Calculated properties

gas-phase oxidative addition TaHCp2 + N2H4 → TaH(NH2)2Cp2 | r2SCAN-D4//ωB97X-D3(BJ) (remark: the same calculation in ωB97M-V missed its lab check on activation energies; strong spin-orbit coupling is left out) | enthalpy change from the isolated reactants to the transition state of step 2 of 2 on the S = 1 surface at 298 K 107.7 kJ/mol
formation of CrO(BCl2O)Cl3 from CrO2Cl2 and BCl3 via gas-phase addition | PW6B95-D3(BJ)//ωB97X-D3(BJ) (remark: not checked against measurements; part of the path wasn't followed, so the barrier may be higher) | enthalpy change at 298 K from the separated reactants to the singlet activated complex of step 2 of 2 46.2 kJ/mol
gas-phase reaction of CpMo(CO)2(allyl) with AlH(CH3)2 to give CpMo(CO)2H and Al(CH2CHCH2)(CH3)2 | PBE0-D3(BJ)//ωB97X-D3(BJ) (remark: not checked against measurements) | enthalpy change at 298 K from the separated reactants to the singlet activated complex of step 2 of 2 64.7 kJ/mol
the gas-phase ligand exchange Zr(N(CH3)2)4 + BH3 → ZrH(N(CH3)2)3 + BH2N(CH3)2 | PBE0-D3(BJ)//ωB97X-D3(BJ) (remark: not checked against measurements; a lower saddle may exist) | enthalpy change at 298 K from the separated reactants to the singlet activated complex of step 2 of 2 -91.2 kJ/mol
gas-phase ligand exchange between WH2F4 and AlH3 to form WH3F3 and AlH2F | CCSD(T)//ωB97X-D3(BJ) (remark: not checked against measurements; part of the path wasn't followed, so the barrier may be higher; its basis overbinds saddles with such heavy atoms, so the barrier is probably too low) | ΔH‡ (298 K, singlet, vs. separated reactants) -63.2 kJ/mol
the gas-phase ligand exchange Ru(acac)2(CO)2 + AlCl3 → Ru(acac)Cl(CO)2 + Al(acac)Cl2, acac: acetylacetonate | PW6B95-D3(BJ)//ωB97X-D3(BJ) (ωB97X-V for some structures) (remark: not checked against measurements) | enthalpy change at 298 K from the separated reactants to the singlet activated complex of step 1 of 2 -103.8 kJ/mol
gas-phase oxidative addition RhCp + PH3 → RhH(PH2)Cp | r2SCAN-D4//ωB97X-D3(BJ) (remark: the same calculation in ωB97M-V missed its lab check on activation energies; one step's saddle wasn't found in DFT) | enthalpy change from the isolated reactants to the transition state of step 2 of 2 on the S = 1 surface at 298 K -168.6 kJ/mol
gas-phase ligand exchange between TaI5 and BCl3 to form TaClI4 and BCl2I | ωB97M-V//ωB97X-D3(BJ) (remark: not checked against measurements) | enthalpy change at 298 K from the separated reactants to the singlet activated complex of step 2 of 2 13.2 kJ/mol
the gas-phase ligand exchange Ni(CH2CHCH2)Cp + SiCl(CH3)3 → NiCpCl + Si(CH2CHCH2)(CH3)3 | r2SCAN-D4//ωB97X-D3(BJ) (remark: not checked against measurements; DFT didn't confirm the whole path; part of the path wasn't followed, so the barrier may be higher) | ΔH‡ (298 K, singlet, vs. separated reactants) 154.7 kJ/mol
gas-phase ligand exchange between ReF6 and AlCl3 to form ReClF5 and AlCl2F | PBE0-D3(BJ)//ωB97X-D3(BJ) (remark: not checked against measurements; strong spin-orbit coupling is left out) | transition-state enthalpy at 298 K relative to the separated reactants, doublet path, step 2 of 2 -13.9 kJ/mol
gas-phase OA reaction Rh(hfac)(CO) + CH4 ⟶ RhH(hfac)(CH3)(CO), hfac: hexafluoroacetylacetonate | r2SCAN-D4//ωB97X-D3(BJ) (remark: the same calculation in ωB97M-V missed its lab check on activation energies) | enthalpy change at 298 K from the separated reactants to the singlet activated complex of step 2 of 2 -52.5 kJ/mol
gas-phase ligand exchange between Nb(CH3)3F2 and Al(CH3)3 to form Nb(CH3)4F and Al(CH3)2F | r2SCAN-D4//ωB97X-D3(BJ) (remark: not checked against measurements) | enthalpy change at 298 K from the separated reactants to the singlet activated complex of step 2 of 2 21.6 kJ/mol